Computed values

Task: estimate the r2SCAN+rVV10 with HSE06 band edges result for tetragonal Ba$_2$ZnN$_2$ (001) with an orthorhombic Rh$_2$S$_3$ (100) overlayer.
Answer: ΔE$_v$ (Rh$_2$S$_3$ relative to Ba$_2$ZnN$_2$) -0.500 eV and ΔE$_c$ (Rh$_2$S$_3$ relative to Ba$_2$ZnN$_2$) -0.538 eV

Task: estimate the r2SCAN+rVV10 with HSE06 band edges result for cubic Ge (100) with a tetragonal ZnAl$_2$Se$_4$ (001) overlayer, coincidence cell 2.
Answer: ΔE$_v$ (ZnAl$_2$Se$_4$ relative to Ge) -1.40 eV and ΔE$_c$ (ZnAl$_2$Se$_4$ relative to Ge) 1.15 eV

Q: What does r2SCAN+rVV10 with HSE06 band edges give for cubic CdS (110) with a trigonal Cs$_2$PtC$_2$ (10-10) overlayer?
A: The ΔE$_v$ (Cs$_2$PtC$_2$ relative to CdS) is 2.29 eV and the ΔE$_c$ (Cs$_2$PtC$_2$ relative to CdS) is 1.69 eV.

Q: What does r2SCAN+rVV10 with HSE06 band edges give for cubic Ge (100) with a cubic ZnSe$_2$ (100) overlayer?
A: The ΔE$_v$ (ZnSe$_2$ relative to Ge) is -0.407 eV and the ΔE$_c$ (ZnSe$_2$ relative to Ge) is 0.575 eV.

Task: estimate the r2SCAN+rVV10 with HSE06 band edges result for tetragonal SnO$_2$ (101) with an orthorhombic PdF$_4$ (100) overlayer.
Answer: ΔE$_v$ (PdF$_4$ relative to SnO$_2$) -0.375 eV and ΔE$_c$ (PdF$_4$ relative to SnO$_2$) -0.272 eV

Q: What does r2SCAN+rVV10 with HSE06 band edges give for cubic RbGeI$_3$ (110) with a tetragonal PbTiO$_3$ (100) overlayer?
A: The ΔE$_v$ (PbTiO$_3$ relative to RbGeI$_3$) is -1.11 eV and the ΔE$_c$ (PbTiO$_3$ relative to RbGeI$_3$) is 1.39 eV.

Task: estimate the r2SCAN+rVV10 with HSE06 band edges result for P-3m1 ThCu2P2(0001) on Fd-3m Ge(111).
Answer: ΔE$_v$ (ThCu$_2$P$_2$ relative to Ge) -0.337 eV and ΔE$_c$ (ThCu$_2$P$_2$ relative to Ge) -0.659 eV

Task: estimate the r2SCAN+rVV10 with HSE06 band edges result for tetragonal BaCu$_2$O$_2$ (101) with a cubic BeTe (110) overlayer, coincidence cell 3.
Answer: ΔE$_v$ (BeTe relative to BaCu$_2$O$_2$) -0.561 eV and ΔE$_c$ (BeTe relative to BaCu$_2$O$_2$) -0.762 eV

Q: What does r2SCAN+rVV10 with HSE06 band edges give for hexagonal InN (10-10) with a rhombohedral Sr$_3$V$_2$O$_8$ (01-12) overlayer?
A: The ΔE$_v$ (Sr$_3$V$_2$O$_8$ relative to InN) is -2.78 eV and the ΔE$_c$ (Sr$_3$V$_2$O$_8$ relative to InN) is 1.77 eV.

Q: What does r2SCAN+rVV10 with HSE06 band edges give for cubic Cu$_2$O (110) with a cubic GeTe (110) overlayer?
A: The ΔE$_v$ (GeTe relative to Cu$_2$O) is 0.599 eV and the ΔE$_c$ (GeTe relative to Cu$_2$O) is -1.07 eV.

Q: What does r2SCAN+rVV10 with HSE06 band edges give for cubic CdO (100) with an orthorhombic Ca$_2$SnO$_4$ (101) overlayer?
A: The ΔE$_v$ (Ca$_2$SnO$_4$ relative to CdO) is -0.807 eV and the ΔE$_c$ (Ca$_2$SnO$_4$ relative to CdO) is 2.79 eV.

Q: What does r2SCAN+rVV10 with HSE06 band edges give for cubic Li$_2$Se (110) with an orthorhombic CaTiO$_3$ (100) overlayer?
A: The ΔE$_v$ (CaTiO$_3$ relative to Li$_2$Se) is -2.30 eV and the ΔE$_c$ (CaTiO$_3$ relative to Li$_2$Se) is -2.05 eV.